DFT results

* dissociation of adsorbed PH into adsorbed H and P on Ni/Si-terminated NiSi(111): r2SCAN+rVV10//rev-vdW-DF2 (remark: not checked against measurements) ΔE of reaction with adsorbates at infinite separation -0.88 eV
* N dangling bond (backed by three Ga) with O in place of the N near the interface of SiO2 on the polar faces of Al0.25Ga0.75N, 1.1 Å into the Al₀.₂₅Ga₀.₇₅N from its (0001̄) nitrogen-face interface with SiO₂ (interface 2): HSE06 (remark: one site in one model; shallow levels aren't counted) stable charge state for EF from EV to EC in Al₀.₂₅Ga₀.₇₅N 0.00 e
* HfWSi in Pnma, geometry optimized at the r²SCAN level, axis convention b < a < c: r2SCAN + SOC + Boltzmann transport with a constant relaxation time (remark: the same calculation in r2SCAN missed its lab check on Hall coefficients for a constant mean free path; a component's sign depends on the scattering that is assumed) weak-field ordinary Hall coefficient at 295 K with the magnetic field along the a axis -0.076 ×10⁻¹⁰ m³/C, ordinary RH (B ∥ b, B → 0, 295 K) -9.05 ×10⁻¹⁰ m³/C, ordinary weak-field Hall coefficient at 295 K with the field along the c axis (negative for electron-like carriers) -0.498 ×10⁻¹⁰ m³/C, orientation-averaged normal Hall coefficient at 295 K (low field, negative for n-type conduction) -3.21 ×10⁻¹⁰ m³/C
* Y atom dissolved interstitially in amorphous Si₄O₅N₂, charge q = +1, EF − E_VBM = Eg/2, mean of the per-cell minimum-energy sites: r2SCAN+rVV10 on r2SCAN geometries (remark: not checked against measurements; a learned potential made the glass) solution energy referenced to bulk Y -2.36 eV, solution energy (atomic Y reference) -6.70 eV
* methylated a-SiO₂ slab modeling SiOCH, bearing 2.8 Si-CH₃ groups and 1.4 OH groups per nm², tetraisopropoxohafnium adsorbed, slab cell with a surface area of 1.45 nm²: HSE06-D3(BJ)//r2SCAN+rVV10 (remark: not checked against measurements; one patch of a glass that a learned potential made; the slab may have a lower form) ΔE_ads for the molecularly adsorbed state (negative = stable) -1.48 eV
* amorphous Al2O3 with 7.2 OH per nm², reaction [C5H7O2]* + AlMe2(OiPr) → Me* + [C5H7O2]AlMe(OiPr)* (AlMe2(OiPr) = isopropoxodimethylaluminium) at a full inhibitor layer of acetylacetone (enol) (bound by Hacac + OH* → C5H7O2* + H2O; 3.6 per nm²), 1.11 nm² cell, gas at 10 Pa: transition-state theory on optB88-vdW//r2SCAN+rVV10 (remark: not checked against measurements; a higher saddle may lie on the way; a product has no bond to the surface, and might desorb; an unconfirmed saddle; one patch of a glass that a learned potential made; the slab has a lower form; with estimated vibrations) log10 of the net rate per site in s⁻¹ at 150 °C, for this reaction in the absence of competing ones -14.9, log10 of the net rate per site in s⁻¹ at 250 °C, for this reaction in the absence of competing ones -10.5, log10 of the net rate per site in s⁻¹ at 350 °C, for this reaction in the absence of competing ones -9.4
* pseudomorphic V on bare MgO(100), 3 monolayers: r2SCAN+rVV10 work function 3.64 eV, shortest interfacial bond length to substrate O 2.11 Å, Bader partial charge per atom in the first layer 0.12 e, layer-resolved Hirshfeld spin moment per atom of the top layer, absolute value 1.62 μB, εd − EF (top layer) 0.88 eV
* (0001) surface of β-Si₃N₄ with NH₂ and NH coverages of 6.0 and 6.0 nm⁻², C atom (bonded to 3 H and Al; one of 2 alike) of intact adsorbed AlMe2(OiPr), coverage 0.67 × 10¹⁴ cm⁻²: r2SCAN ΔSCF on r2SCAN+rVV10 geometries (remark: its lab check passed, but had no case like this) C 1s binding energy (referenced to the vacuum level of the adsorbate-free surface, calibrated to one measured line) 287.21 eV
* amorphous InGaZnO4 of low density (4.75 g/cm³), O atom (bonded to 2 In and 1 Ga; 3.48 Å from the defect) at an O vacancy holding one H (charge +1; as H on metal; the missing O was bonded to 2 In and 1 Ga; nearest metals Ga at 1.8 Å, In at 2.3 Å, In at 2.7 Å, Zn at 3.2 Å and In at 3.5 Å): r2SCAN (remark: not checked against measurements; a learned potential made the glass; without the cell's charged background, about 0.2 eV higher per unit of positive charge; with the core hole its sign may differ) ΔEB(O 1s, initial state) with respect to the pristine-film O average -0.05 eV, change in the atom's initial-state O 1s binding energy on introducing the defect 0.12 eV
* [AsO₃(HO₂)]2− in water, tetrahedral, singlet, ligand bound by 1 O, protonated at O; ligand, in any protonation state: peroxide: ωB97M-V/SMD//B3LYP-D4 with no outer waters IAO partial charge of As 2.04 e, IAO-derived net charge of bound HO₂ -0.64 e, ⟨q_IAO(O_oxo)⟩ -1.13 e, IAO charge on the most positive H 0.382 e
* gas-phase reaction Sc(Me-amd)3 → Sc(Me-amd)2(CH3) + CH3NCNCH3, Me-amd: N,N'-dimethylacetamidinate: transition-state theory on ωB97M(2)//PBE0-D3(BJ) with Lindemann falloff (remark: the same calculation in ωB97M-V missed its lab check on main-group rates; the saddle lies below the separated products; a bond opens before this saddle, over an unknown barrier) upper-limit log10 k (k in s⁻¹) at 300 °C with 100 Pa of N₂ as bath gas -9.5
* clean Ru(0001) surface, reaction Ru(cymene)(chd) → C16H21Ru* + H* (by C-H scission; Ru(cymene)(chd) = (1,3-cyclohexadiene)(p-cymene)ruthenium) at a full inhibitor layer of butanethiol (bound by BuSH → C4H9S* + ½ H2; 5.7 per nm²), less one molecule per cell,, slab cell with a surface area of 1.57 nm²: r2SCAN+rVV10 (remark: not checked against measurements; an unconfirmed saddle) apparent barrier (transition state vs. separated reactants) 0.44 eV, activation barrier from the adsorbed state 1.23 eV, shift of the transition-state energy by the inhibitor, inhibited less uninhibited surface, each at its best site 2.81 eV
* gaseous indium triiodide (InI3), I atom (bonded to In; one of 3 alike), isolated molecular species: PBEsol ΔSCF on r2SCAN+rVV10 geometries (remark: its lab check passed, but lacked some of these elements) I 3d5/2 BE (vs. E_vac, one-point calibration to experiment) 626.36 eV, ΔBE(I 3d5/2) vs. I bonded to H in HI(g) -1.20 eV
* unimolecular decomposition of WOS₂(g) to WS₂(g) and O(g): PBE0-D3(BJ)//ωB97X-D3(BJ) (remark: not checked against measurements; a ground state's spin is unsure) bond dissociation energy at 0 K 6.35 eV
* gas-phase reaction Zn(iBu)Cl → ZnHCl + Me2C=CH2: PBE0-D3(BJ) absolute wavenumber of the transition state's imaginary normal mode 795 cm-1, length of the C-H bond being cleaved at the first-order saddle point 1.688 Å, length of the Zn-C bond being cleaved at the first-order saddle point 2.045 Å, RTS(Zn-H) for bond formation 1.666 Å
* the gas-phase reaction WBr4 + SiH4 → WHBr3 + SiH3Br: CCSD(T)//PBE0-D3(BJ) (remark: not checked against measurements; oxidative addition wasn't searched) single-step enthalpy of the transition state relative to separated reactants at 298 K 79.6 kJ mol⁻¹
* conversion of surface-bound cyclo[C(CHCH₂)CHCHCHCH] to cyclo[C(CHCH)CHCHCHCH] by O adatoms, with OH* as co-product, on Ir(111): RPBE//rev-vdW-DF2 activation energy Ea (reference: reactants adsorbed separately) 1.60 eV
* gas-phase dissociation Nb(NMe2)5⁻ → Nb(NMe2)4 + NMe2⁻: ωB97M-V//ωB97X-D3(BJ) (remark: not checked against measurements) dissociation energy at 0 K 2.15 eV
* interstitial H in non-crystalline In-Zn oxide of metal ratio In:Zn = 1:2: DD-PBE0 (remark: a learned potential made the glass; not checked against measurements; some of its traps are shallow in r2SCAN, and may ionise in a larger cell) standard deviation across sites of the energy of a hydroxyl next to two trapped electrons relative to the hydride in charge state -1 0.50 eV
* the gas-phase dissociation Ni(C2Me2)(CO)3 → Ni(CO)3 + MeC≡CMe, C2Me2: 2-butyne: r2SCAN-D4//ωB97X-D3(BJ) (remark: not checked against measurements) bond dissociation energy at 0 K 0.79 eV
* gas-phase reaction ZrCp2Cl2 + HF → ZrCpFCl2 + CpH: ωB97M(2)//PBE0-D3(BJ) (remark: not checked against measurements) heat of reaction at 298 K (ΔH, negative if exothermic) -6.2 kJ mol⁻¹
* diamond-cubic Ge, S(Ge)–N(Ge) complex, at the measured lattice, charge +1, atom: Ge with 1 N at 1.94 Å and 3 Ge at 2.45 to 2.52 Å, 1.9 Å from the defect: r2SCAN ΔSCF (remark: such values missed their lab check; one k-point can split like atoms by about 0.3 eV) ΔBE(Ge 2p) vs. defect-free bulk 0.61 eV, initial-state contribution to the Ge 2p core-level shift relative to the perfect crystal 0.47 eV, screening contribution to the Ge 2p binding-energy shift with respect to the pristine crystal 0.14 eV
* Ni₂Si in Pnma, free-standing [001] NW (diameter 0.64 nm), 21 atoms/cell, cell formula Ni₁₄Si₇: r2SCAN (remark: not checked against measurements) energy per atom relative to the bulk crystal at 0 K 0.989 eV per atom, effective surface energy γ_eff at 0 K (excess energy per nominal area) 2.37 J/m²
* W in Im3̄m, manganese on the tungsten sublattice at the γus configuration for (110) slip by 1/2[11̄1]: r2SCAN (remark: not checked against measurements) E_seg at the site nearest the fault plane, negative for binding -0.501 eV, change in fault energy per 1% of sites, estimated for a dilute random solid solution -23.0 mJ/m²